First-principles data

formula; symmetry; case; functional; remark; surface energy [J m-2]
Cs2Pd3Bi; R-3m; (10-11) surface, another cut; DFT (r2SCAN); perhaps lowered by a distortion; 0.17
Th3BaLi2Ge4; R-3m; (0001)-oriented surface, a different cut; DFT (r2SCAN); -; 0.77
BeW2S7; C2; (11-1) surface; r2SCAN+rVV10; may be polar; 0.21
C15 ZrMo2; Fd-3m; (100) surface; DFT (PBE); -; 2.73
Pb2PtHf4Na; I4/mcm; (110)-oriented surface; DFT (r2SCAN); -; 0.74
D03 Mg3La; -; (311)-oriented surface; DFT (PBE); -; 0.87
ThPt3S4; Pm-3n; (221)-oriented surface; r2SCAN+rVV10; -; 1.02
HfCu2I6; P-3; (2-1-11)-oriented surface; rev-vdW-DF2; perhaps lowered by a distortion; 0.14
A15 Mo3Ge; Pm-3n; (100) surface, another cut; DFT (r2SCAN); -; 2.58
Ce8B4C5N3; Cm; (001)-oriented surface; r2SCAN+rVV10; -; 1.04
AgBaP; P4/nmm; (001)-oriented surface; r2SCAN+rVV10; -; 0.42
ThTe; Pm-3m; (110) surface; r2SCAN+rVV10; -; 1.10
BiBa2; I4/mmm; (001)-oriented surface; r2SCAN+rVV10; -; 0.43
La2Li2Ge3; Cmcm; (001)-oriented surface; DFT (PBE); -; 0.86
rock salt CaTe; Fm-3m; (100)-oriented surface; r2SCAN+rVV10; -; 0.46
ScAg2Al; Fm-3m; (100) surface; r2SCAN+rVV10; -; 1.65
Cu6RbSb2; R-3m; (0001)-oriented surface; DFT (r2SCAN); -; 0.32
Pt2AcSi2; I4/mmm; (103)-oriented surface; DFT (r2SCAN); -; 1.25
ReB2-type WB2; P63/mmc; (0001) surface; DFT (r2SCAN); -; 4.26
Sn2CdCl6; R-3m; (0001)-oriented surface; r2SCAN+rVV10; -; 0.09
ThMg2; Fd-3m; (211) surface; DFT (PBE); -; 0.97
WGa4; Im-3m; (110) surface; DFT (r2SCAN); -; 1.48
Na4TeI2; R-3m; (0001)-oriented surface; r2SCAN+rVV10; -; 0.10
φ-In2Ag; I4/mcm; (211)-oriented surface; DFT (PBE); -; 0.50
L21 TiRu2Si; -; (331)-oriented surface; r2SCAN+rVV10; -; 3.35
fcc Sc; -; (100)-oriented surface; DFT (PBE); -; 1.14
CaCu5-type Cu5Yb; -; (0001)-oriented surface; DFT (r2SCAN); -; 1.52
Al2In2ZnO7; R3m; (11-20)-oriented surface; DFT (r2SCAN); -; 1.39
Rh2CaGe2; I4/mmm; (103)-oriented surface; DFT (r2SCAN); -; 1.22
CrB-type NiB; -; (010)-oriented surface, NSP calculation; DFT (PBE); -; 1.79
AuHf2; I4/mmm; (001)-oriented surface, a different cut; r2SCAN+rVV10; -; 2.04
InAuSr; Pnma; (112)-oriented surface; r2SCAN+rVV10; -; 0.89